Simulation summary

Compound & Symmetry & System & Theory & Strain-induced change in total energy [meV/atom] & Mean in-plane stress σ∥ (positive = tensile) [GPa] \\
\hline
NaCaLaF6 & P3 & -1% biaxial strain in the (0001) plane & r2SCAN+SOC & 1.070 & -1.303 \\